compound  system  theory  remark  result
Ta(NtBu)(NEt2)3 adsorbed on hydroxylated wurtzite ZnO(0001), with 5.6 bridging OH per nm²  non-dissociative adsorption, θ = 0.69 nm⁻²  ωB97M-V//r²SCAN+rVV10  not checked against measurements; partly dissociated, with a bond stretched by over 18%; the slab has an unscreened polarization field; a bond of the surface opens  adsorption energy (negative if bound) -2.44 eV
ZrCl₄ adsorbed on zb-ZnS(110) with one H₂S per top-layer Zn, 1/3 dissociated into SH and H  non-dissociative adsorption, θ = 0.82 nm⁻²  ωB97M-V//r²SCAN+rVV10  not checked against measurements; at best metastable, as a reacted form is lower in r2SCAN+rVV10  adsorption energy (negative if bound) -1.09 eV
InMe3 adsorbed on Si(100)-(2×1), with one Br on each dimer atom  non-dissociative adsorption, θ = 0.85 nm⁻²  ωB97M-V//r²SCAN+rVV10  not checked against measurements; at best metastable, as a reacted form is lower in r2SCAN+rVV10  adsorption energy (negative if bound) -0.51 eV
hydroxylated α-Al₂O₃(11̄02) with 4.1 terminal OH and 4.1 bridging OH per nm², with CH₄ adsorbed  non-dissociative adsorption, θ = 0.82 nm⁻²  RPBE-D3//r²SCAN+rVV10  not checked against measurements  adsorption energy (negative if bound) -0.22 eV
MoF₆ on the (0001) surface of θ-TaN with a full NH layer in the positions of the next N  non-dissociative adsorption, θ = 1.12 nm⁻²  rev-vdW-DF2  not checked against measurements; an idealized termination; a bond of the surface opens  adsorption energy (negative if bound) -0.97 eV
SiMe4 adsorbed on a free monolayer of WSe2  coverage 0.66 per nm², intact  RPBE-D3//r²SCAN+rVV10  not checked against measurements  adsorption energy (negative if bound) -0.46 eV
SiH2(NHtBu)2 adsorbed on Ge(100)-(2×1), with one OH and one H on each dimer, and every OH on the same side of the row  coverage 0.39 per nm², intact  rev-vdW-DF2//r²SCAN+rVV10  not checked against measurements; at best metastable, as a reacted form is lower in r2SCAN+rVV10  adsorption energy (negative if bound) -0.93 eV
SiH₄ adsorbed on Mo(321) with a precoverage of 3.6 N(CH₃)₂ nm⁻²  in-plane cell area 1.11 nm²  rev-vdW-DF2  this method missed its lab check on clean surfaces; an adsorbed state may be short-lived; only a state on top of the layer, and a chemisorbed one may have been missed; it may split as it lands  adsorption energy E_ads (negative = bound) -0.18 eV
aniline adsorbed on fluorinated hexagonal La2O3(0001), with 15.0 F per nm²  coverage 0.83 per nm², intact  ωB97M-V//r²SCAN+rVV10  not checked against measurements; one of several forms of this termination; the surface is metastable, as it has a lower form  adsorption energy (negative if bound) -1.27 eV
atomic Br adsorbed on Sc/Si-terminated ScSi(010) (axes c < a < b)  -  rev-vdW-DF2  this method missed its lab check  adsorption energy E_ads (negative = bound) -4.36 eV; formation energy w.r.t. HBr(g) + H₂(g) -2.68 eV
HCl adsorbed on Si-terminated PtSi(011) (axes b < a < c) precovered with 10.1 Si per nm²  in-plane cell area 1.58 nm²  rev-vdW-DF2  this method missed its lab check on clean surfaces  adsorption energy E_ads (negative = bound) -0.34 eV; change in adsorption energy relative to the clean surface (positive = weaker binding) -0.10 eV
CH3 adsorbed on Si-terminated MnP-type RhSi(011) (axes b < a < c) precovered with 4.4 PF3 per nm²  1.58 nm² cell  rev-vdW-DF2  this method missed its lab check on clean surfaces  adsorption energy E_ads (negative = bound) -2.39 eV; change in adsorption energy relative to the clean surface (positive = weaker binding) 0.24 eV
atomic I adsorbed on Ni/Si-terminated NiSi(111) precovered with 0.6 iPr-dad per nm²  1.54 nm² cell, iPr-dad: 1,4-diisopropyl-1,4-diazabutadiene  rev-vdW-DF2  this method missed its lab check on clean surfaces  adsorption energy E_ads (negative = bound) -2.90 eV
Mo(C6H6)2 adsorbed on Si-terminated tetragonal MoSi2(112) precovered with 4.8 H per nm²  1.65 nm² cell  RPBE//rev-vdW-DF2  the same calculation in rev-vdW-DF2 missed its lab check on clean surfaces  adsorption energy E_ads (negative = bound) -0.08 eV; change in adsorption energy relative to the clean surface (positive = weaker binding) -0.26 eV
WOCl4 adsorbed on Si-terminated tetragonal WSi2(112) precovered with 6.4 Cl per nm²  1.24 nm² cell  optB88-vdW//rev-vdW-DF2  the same calculation in rev-vdW-DF2 missed its lab check on clean surfaces; the surface itself rearranges; the layer has a lower arrangement that the search missed; may include a further rebuilding of the surface  adsorption energy E_ads (negative = bound) -0.71 eV
Zr(NMe2)4 adsorbed on bare monoclinic HfO2(001)  coverage 0.95 per nm², intact  RPBE-D3//r²SCAN+rVV10  not checked against measurements; partly dissociated, with a bond stretched by over 18%; the clean slab may have lower forms  adsorption energy (negative if bound) -4.32 eV
hexafluorobutadiene adsorbed on bare GaAs(110)  non-dissociative adsorption, θ = 0.74 nm⁻²  HSE06-D3//r²SCAN+rVV10  the same calculation in r2SCAN+rVV10 missed its lab check  adsorption energy (negative if bound) -1.04 eV
atomic Br on Si-terminated Mo₃Si(110) with 11.8 Si per nm² preadsorbed  in-plane cell area 1.35 nm²  rev-vdW-DF2  this method missed its lab check on clean surfaces; the surface itself rearranges  adsorption energy E_ads (negative = bound) -3.06 eV; change in adsorption energy relative to the clean surface (positive = weaker binding) -0.12 eV
SiMe3(NMe2) adsorbed on α-cristobalite SiO2(101) with 4.9 NH2 per nm²  non-dissociative adsorption, θ = 0.61 nm⁻²  ωB97M-V//r²SCAN+rVV10  not checked against measurements; the surface is metastable, as it has a lower form  adsorption energy (negative if bound) -0.68 eV
Ir(MeCp)(cod) adsorbed on Ir(211) precovered with 7.7 NH per nm²  1.82 nm² cell, cod: 1,5-cyclooctadiene  r²SCAN+rVV10//rev-vdW-DF2  the same calculation in rev-vdW-DF2 missed its lab check on clean surfaces  adsorption energy E_ads (negative = bound) -1.27 eV
Ti(NMe2)4 adsorbed on a free monolayer of WS2  non-dissociative adsorption, θ = 0.72 nm⁻²  RPBE-D3//r²SCAN+rVV10  not checked against measurements  adsorption energy (negative if bound) -0.80 eV
bis(cyclopentadienyl)ruthenium adsorbed on a bare Au(111) slab  non-dissociative adsorption, θ = 0.86 nm⁻²  vdW-DF2  the same calculation in r2SCAN+rVV10 missed its lab check; the real surface's reconstruction is left out  adsorption energy (negative if bound) -0.52 eV
Co(acac)3 adsorbed on Co(0001)  acac: acetylacetonate  optB88-vdW//rev-vdW-DF2  the same calculation in rev-vdW-DF2 missed its lab check  adsorption energy E_ads (negative = bound) -2.55 eV; ΔEf [Co(s), CH₄(g), H₂O(g), H₂(g) reference] 12.76 eV
CoCl2 adsorbed on Al/Co-terminated CoAl(110) precovered with 5.5 C2H5 per nm²  0.91 nm² cell  optB88-vdW//rev-vdW-DF2  the same calculation in rev-vdW-DF2 missed its lab check on clean surfaces; the layer rearranges into a higher form than its reference, and a lower one may exist; the search may have missed a lower arrangement of the layer  adsorption energy E_ads (negative = bound) -1.90 eV
octafluorocyclobutane adsorbed on bare GaN(10-10)  non-dissociative adsorption, θ = 1.01 nm⁻²  HSE06-D3//r²SCAN+rVV10  not checked against measurements  adsorption energy (negative if bound) -0.45 eV
CH₃CH₂OH adsorbate on Rh(111) with a preadsorbed Me-amd density of 2.5 nm⁻²  1.57 nm² cell, Me-amd: N,N'-dimethylacetamidinate  optB88-vdW//rev-vdW-DF2  the same calculation in rev-vdW-DF2 missed its lab check on clean surfaces  adsorption energy E_ads (negative = bound) -0.96 eV
AlCl_ad on the RhAl(110) facet terminated by both Al and Rh and already bearing O adatoms at an areal density of 8.9 nm⁻²  in-plane cell area 1.01 nm²  RPBE//rev-vdW-DF2  the same calculation in rev-vdW-DF2 missed its lab check on clean surfaces; the surface itself rearranges; the layer rearranges into a higher form than its reference, and a lower one may exist; may include a further rebuilding of the surface  adsorption energy E_ads (negative = bound) -3.98 eV; change in adsorption energy relative to the clean surface (positive = weaker binding) -1.31 eV
AlH(CH₃)₂ adsorbed on the Al-terminated (100) face of RuAl after preadsorption of 6.5 CH₃ species per nm²  in-plane cell area 1.07 nm²  optB88-vdW//rev-vdW-DF2  the same calculation in rev-vdW-DF2 missed its lab check on clean surfaces  adsorption energy E_ads (negative = bound) -1.18 eV; change in adsorption energy relative to the clean surface (positive = weaker binding) 0.79 eV
HCOOH adsorbed on bare TiN(111), ending in Ti  coverage 1.08 per nm², intact  rev-vdW-DF2  the same calculation in r2SCAN+rVV10 missed its lab check; may include a change of the slab's magnetic state; at best metastable, as a reacted form is lower in r2SCAN+rVV10  adsorption energy (negative if bound) -3.02 eV
acetic acid adsorbed on bare tetragonal SrTiO3(001), SrO-ended  non-dissociative adsorption, θ = 0.83 nm⁻²  HSE06-D3//r²SCAN+rVV10  the real surface's reconstruction is left out; at best metastable, as a reacted form is lower in r2SCAN+rVV10  adsorption energy (negative if bound) -1.94 eV
(CH₃)₂NNH₂ adsorbed on Ru(0001) with a precoverage of 9.8 CO nm⁻²  in-plane cell area 1.02 nm²  optB88-vdW//rev-vdW-DF2  the same calculation in rev-vdW-DF2 missed its lab check on clean surfaces; the layer rearranges into a higher form than its reference, and a lower one may exist  adsorption energy E_ads (negative = bound) -1.43 eV; change in adsorption energy relative to the clean surface (positive = weaker binding) 0.37 eV
OH adsorbed on the β-Si₃N₄(0001) surface bearing 6.0 Cl and 6.0 NH groups per nm²  non-dissociative adsorption, θ = 0.67 nm⁻²  ωB97M-V//r²SCAN+rVV10  not checked against measurements; at best metastable, as a reacted form is lower in r2SCAN+rVV10  adsorption energy (negative if bound) -0.20 eV